r²SCAN-D4//ωB97X-D3(BJ) run on gaseous PtOCl2(CO)2 (remark: the singlet is spin-contaminated, so the true gap may be twice this; a species has a lower, rearranged form; strong spin-orbit coupling is left out) finished: energy of the singlet relative to the triplet = 8.7 kJ/mol